- an isolated pair of neutral O and Ca atoms, lowest electronic state found, relative to the separate atoms: scalar-relativistic MP2 (remark: not checked against measurements; less sure, as one determinant describes the pair poorly) interaction energy at a separation of 0.8 Å 73.38 eV
- isolated system of one neutral magnesium atom and one neutral cesium atom, lowest state found, E(AB) − E(A) − E(B): scalar-relativistic PBE0 (remark: not checked against measurements) interaction energy at a separation of 1.8 Å 10.67 eV, interaction energy at a separation of 2 Å 6.273 eV, interaction energy at a separation of 2.2 Å 3.865 eV, interaction energy at a separation of 2.4 Å 2.452 eV, interaction energy at a separation of 2.6 Å 1.575 eV, interaction energy at a separation of 2.8 Å 1.022 eV
- an isolated pair of neutral Al and Co atoms, lowest electronic state found, relative to the separate atoms: scalar-relativistic MP2 (remark: not checked against measurements) interaction energy at a separation of 0.45 Å 950.3 eV, interaction energy at a separation of 0.5 Å 699.5 eV, interaction energy at a separation of 0.6 Å 403.7 eV, interaction energy at a separation of 0.7 Å 245.6 eV, interaction energy at a separation of 0.8 Å 147.4 eV, interaction energy at a separation of 0.9 Å 87.18 eV
- isolated system of one neutral helium atom and one neutral zirconium atom, lowest state found, E(AB) − E(A) − E(B): scalar-relativistic MP2 (remark: not checked against measurements) interaction energy at a separation of 0.7 Å 75.43 eV, interaction energy at a separation of 0.8 Å 48.16 eV, interaction energy at a separation of 0.9 Å 31.58 eV, interaction energy at a separation of 1 Å 20.88 eV, interaction energy at a separation of 1.1 Å 13.75 eV, interaction energy at a separation of 1.2 Å 8.968 eV
- an isolated pair of neutral Co atoms, lowest electronic state found, relative to the separate atoms: scalar-relativistic PBE0 (remark: not checked against measurements) interaction energy at a separation of 2 Å -0.746 eV
- isolated system of one neutral silicon atom and one neutral cobalt atom, lowest state found, E(AB) − E(A) − E(B): scalar-relativistic PBE0 (remark: not checked against measurements) interaction energy at a separation of 0.5 Å 749.8 eV, interaction energy at a separation of 0.6 Å 432.6 eV, interaction energy at a separation of 0.7 Å 258.6 eV, interaction energy at a separation of 0.8 Å 151.1 eV, interaction energy at a separation of 0.9 Å 88.48 eV, interaction energy at a separation of 1 Å 52.55 eV
- isolated system of one neutral helium atom and one neutral beryllium atom, lowest state found, E(AB) − E(A) − E(B): scalar-relativistic PBE0 (remark: not checked against measurements) interaction energy at a separation of 0.6 Å 24.89 eV, interaction energy at a separation of 0.7 Å 15.15 eV, interaction energy at a separation of 0.8 Å 9.578 eV, interaction energy at a separation of 0.9 Å 6.355 eV, interaction energy at a separation of 1 Å 4.461 eV, interaction energy at a separation of 1.1 Å 3.316 eV
- isolated system of one neutral rubidium atom and one neutral iodine atom, lowest state found, E(AB) − E(A) − E(B): scalar-relativistic CCSD(T) (remark: not checked against measurements) interaction energy at a separation of 0.9 Å 386.4 eV, interaction energy at a separation of 1 Å 257.3 eV, interaction energy at a separation of 1.1 Å 177.3 eV, interaction energy at a separation of 1.2 Å 124.5 eV, interaction energy at a separation of 1.3 Å 87.94 eV, interaction energy at a separation of 1.4 Å 62.04 eV
- isolated system of one neutral oxygen atom and one neutral cesium atom, lowest state found, E(AB) − E(A) − E(B): scalar-relativistic ωB97M-V (remark: not checked against measurements) interaction energy at a separation of 0.5 Å 869.5 eV, interaction energy at a separation of 0.6 Å 497.6 eV, interaction energy at a separation of 0.7 Å 304.1 eV, interaction energy at a separation of 0.8 Å 191.3 eV, interaction energy at a separation of 0.9 Å 118.3 eV, interaction energy at a separation of 1 Å 71.18 eV
- isolated system of one neutral indium atom and one neutral thallium atom, lowest state found, E(AB) − E(A) − E(B): scalar-relativistic ωB97M-V (remark: not checked against measurements) interaction energy at a separation of 0.4 Å 8655.8 eV, interaction energy at a separation of 0.45 Å 6052.5 eV, interaction energy at a separation of 0.5 Å 4382.7 eV, interaction energy at a separation of 0.6 Å 2467.0 eV, interaction energy at a separation of 0.7 Å 1430.8 eV, interaction energy at a separation of 0.8 Å 853.1 eV
- an isolated pair of neutral Ne and Lu atoms, lowest electronic state found, relative to the separate atoms: scalar-relativistic LDA (remark: not checked against measurements) interaction energy at a separation of 2 Å 0.863 eV, interaction energy at a separation of 2.2 Å 0.401 eV, interaction energy at a separation of 2.4 Å 0.178 eV, interaction energy at a separation of 2.6 Å 0.070 eV, interaction energy at a separation of 2.8 Å 0.014 eV, interaction energy at a separation of 3 Å -0.016 eV
- isolated system of one neutral argon atom and one neutral bromine atom, lowest state found, E(AB) − E(A) − E(B): scalar-relativistic CCSD(T) (remark: not checked against measurements) interaction energy at a separation of 0.4 Å 2288.5 eV, interaction energy at a separation of 0.45 Å 1678.3 eV, interaction energy at a separation of 0.5 Å 1217.5 eV, interaction energy at a separation of 0.6 Å 683.5 eV, interaction energy at a separation of 0.7 Å 421.8 eV, interaction energy at a separation of 0.8 Å 277.0 eV
- isolated system of one neutral rubidium atom and one neutral technetium atom, lowest state found, E(AB) − E(A) − E(B): scalar-relativistic LDA (remark: not checked against measurements) interaction energy at a separation of 2.4 Å -0.648 eV, interaction energy at a separation of 2.6 Å -0.978 eV, interaction energy at a separation of 2.8 Å -1.209 eV
- isolated system of one neutral nickel atom and one neutral thallium atom, lowest state found, E(AB) − E(A) − E(B): scalar-relativistic MP2 (remark: not checked against measurements; lacks spin-orbit coupling, which matters here; far from CCSD(T), as second order isn't enough) interaction energy at a separation of 1.6 Å 9.131 eV, interaction energy at a separation of 1.8 Å 1.098 eV, interaction energy at a separation of 2 Å -1.986 eV
- isolated system of one neutral boron atom and one neutral strontium atom, lowest state found, E(AB) − E(A) − E(B): scalar-relativistic ωB97M-V (remark: not checked against measurements) interaction energy at a separation of 0.4 Å 827.6 eV, interaction energy at a separation of 0.45 Å 601.8 eV, interaction energy at a separation of 0.5 Å 448.3 eV, interaction energy at a separation of 0.6 Å 266.1 eV, interaction energy at a separation of 0.7 Å 168.0 eV, interaction energy at a separation of 0.8 Å 107.6 eV
- neutral Rh atom interacting with a second neutral Rh atom in vacuum, lowest state found, E(AB) − E(A) − E(B): scalar-relativistic Hartree-Fock (remark: not checked against measurements) interaction energy at a separation of 0.8 Å 554.7 eV, interaction energy at a separation of 0.9 Å 324.8 eV, interaction energy at a separation of 1 Å 195.2 eV, interaction energy at a separation of 1.1 Å 119.9 eV, interaction energy at a separation of 1.2 Å 75.19 eV, interaction energy at a separation of 1.3 Å 48.35 eV
- an isolated pair of neutral N and Cd atoms, lowest electronic state found, relative to the separate atoms: scalar-relativistic PBE0 (remark: not checked against measurements) interaction energy at a separation of 0.45 Å 943.1 eV, interaction energy at a separation of 0.5 Å 699.4 eV, interaction energy at a separation of 0.6 Å 386.3 eV, interaction energy at a separation of 0.7 Å 220.1 eV, interaction energy at a separation of 0.8 Å 131.0 eV, interaction energy at a separation of 0.9 Å 80.90 eV
- isolated system of one neutral iron atom and one neutral molybdenum atom, lowest state found, E(AB) − E(A) − E(B): scalar-relativistic PBE0 (remark: not checked against measurements) interaction energy at a separation of 0.6 Å 978.1 eV, interaction energy at a separation of 0.7 Å 527.8 eV, interaction energy at a separation of 0.8 Å 291.0 eV, interaction energy at a separation of 0.9 Å 166.3 eV, interaction energy at a separation of 1 Å 97.11 eV, interaction energy at a separation of 1.1 Å 56.78 eV
- isolated system of one neutral sulfur atom and one neutral platinum atom, lowest state found, E(AB) − E(A) − E(B): scalar-relativistic Hartree-Fock (remark: not checked against measurements) interaction energy at a separation of 0.7 Å 573.3 eV, interaction energy at a separation of 0.8 Å 350.2 eV, interaction energy at a separation of 0.9 Å 213.4 eV
- isolated system of one neutral gallium atom and one neutral osmium atom, lowest state found, E(AB) − E(A) − E(B): scalar-relativistic r2SCAN (remark: not checked against measurements; lacks spin-orbit coupling, which matters here) interaction energy at a separation of 1 Å 172.3 eV, interaction energy at a separation of 1.1 Å 107.6 eV, interaction energy at a separation of 1.2 Å 67.83 eV, interaction energy at a separation of 1.3 Å 43.03 eV, interaction energy at a separation of 1.4 Å 26.99 eV, interaction energy at a separation of 1.5 Å 16.14 eV
- an isolated pair of neutral Ti and Cd atoms, lowest electronic state found, relative to the separate atoms: scalar-relativistic Hartree-Fock (remark: not checked against measurements) interaction energy at a separation of 1.3 Å 45.63 eV, interaction energy at a separation of 1.4 Å 32.44 eV, interaction energy at a separation of 1.5 Å 23.27 eV, interaction energy at a separation of 1.6 Å 16.70 eV, interaction energy at a separation of 1.8 Å 8.906 eV, interaction energy at a separation of 2 Å 4.964 eV
- isolated system of one neutral silicon atom and one neutral iron atom, lowest state found, E(AB) − E(A) − E(B): scalar-relativistic PBE0 (remark: not checked against measurements) interaction energy at a separation of 1.8 Å -0.958 eV, interaction energy at a separation of 2 Å -1.980 eV
- isolated system of one neutral manganese atom and one neutral lutetium atom, lowest state found, E(AB) − E(A) − E(B): scalar-relativistic Hartree-Fock (remark: not checked against measurements) interaction energy at a separation of 0.7 Å 648.4 eV, interaction energy at a separation of 0.8 Å 365.1 eV, interaction energy at a separation of 0.9 Å 212.3 eV, interaction energy at a separation of 1 Å 129.2 eV, interaction energy at a separation of 1.1 Å 82.09 eV, interaction energy at a separation of 1.2 Å 54.26 eV
- an isolated pair of neutral Sr and Lu atoms, lowest electronic state found, relative to the separate atoms: scalar-relativistic PBE0 (remark: not checked against measurements) interaction energy at a separation of 0.35 Å 9160.3 eV, interaction energy at a separation of 0.4 Å 6260.9 eV, interaction energy at a separation of 0.45 Å 4414.6 eV, interaction energy at a separation of 0.5 Å 3164.5 eV, interaction energy at a separation of 0.6 Å 1653.0 eV, interaction energy at a separation of 0.7 Å 929.3 eV
- isolated system of one neutral potassium atom and one neutral platinum atom, lowest state found, E(AB) − E(A) − E(B): scalar-relativistic Hartree-Fock (remark: not checked against measurements) interaction energy at a separation of 0.3 Å 8512.2 eV, interaction energy at a separation of 0.35 Å 5719.4 eV, interaction energy at a separation of 0.4 Å 3951.2 eV, interaction energy at a separation of 0.45 Å 2789.7 eV, interaction energy at a separation of 0.5 Å 2018.7 eV, interaction energy at a separation of 0.6 Å 1130.8 eV
- isolated system of one neutral yttrium atom and one neutral platinum atom, lowest state found, E(AB) − E(A) − E(B): scalar-relativistic ωB97M-V (remark: not checked against measurements; lacks spin-orbit coupling, which matters here) interaction energy at a separation of 1.8 Å 0.348 eV, interaction energy at a separation of 2 Å -3.220 eV
- isolated system of one neutral copper atom and one neutral silver atom, lowest state found, E(AB) − E(A) − E(B): scalar-relativistic LDA (remark: not checked against measurements) interaction energy at a separation of 0.3 Å 8546.3 eV, interaction energy at a separation of 0.35 Å 5736.1 eV, interaction energy at a separation of 0.4 Å 3980.8 eV, interaction energy at a separation of 0.45 Å 2866.2 eV, interaction energy at a separation of 0.5 Å 2074.0 eV, interaction energy at a separation of 0.6 Å 1080.7 eV
- isolated system of one neutral lithium atom and one neutral sulfur atom, lowest state found, E(AB) − E(A) − E(B): scalar-relativistic MP2 (remark: not checked against measurements) interaction energy at a separation of 0.3 Å 569.5 eV, interaction energy at a separation of 0.35 Å 409.3 eV, interaction energy at a separation of 0.4 Å 297.0 eV, interaction energy at a separation of 0.45 Å 217.7 eV, interaction energy at a separation of 0.5 Å 161.3 eV, interaction energy at a separation of 0.6 Å 92.17 eV
- an isolated pair of neutral Ca and Pt atoms, lowest electronic state found, relative to the separate atoms: scalar-relativistic LDA (remark: not checked against measurements; lacks spin-orbit coupling, which matters here) interaction energy at a separation of 1 Å 140.5 eV, interaction energy at a separation of 1.1 Å 86.11 eV, interaction energy at a separation of 1.2 Å 52.20 eV, interaction energy at a separation of 1.3 Å 30.64 eV, interaction energy at a separation of 1.4 Å 16.91 eV, interaction energy at a separation of 1.5 Å 8.214 eV
- isolated system of one neutral zinc atom and one neutral thallium atom, lowest state found, E(AB) − E(A) − E(B): scalar-relativistic LDA (remark: not checked against measurements) interaction energy at a separation of 0.8 Å 514.2 eV, interaction energy at a separation of 0.9 Å 318.6 eV, interaction energy at a separation of 1 Å 201.8 eV
- isolated system of one neutral lutetium atom and one neutral tungsten atom, lowest state found, E(AB) − E(A) − E(B): scalar-relativistic LDA (remark: not checked against measurements) interaction energy at a separation of 0.9 Å 428.3 eV, interaction energy at a separation of 1 Å 251.1 eV
- isolated system of one neutral nitrogen atom and one neutral aluminum atom, lowest state found, E(AB) − E(A) − E(B): scalar-relativistic Hartree-Fock (remark: not checked against measurements) interaction energy at a separation of 1.3 Å 4.882 eV, interaction energy at a separation of 1.4 Å 2.534 eV, interaction energy at a separation of 1.5 Å 0.988 eV